Q: What does HSE06 give for Na2SnTeO6 (R-3, #148)?
A: The calculated Eg^dir is 2.86 eV and the ρ is 5.61 g/cc.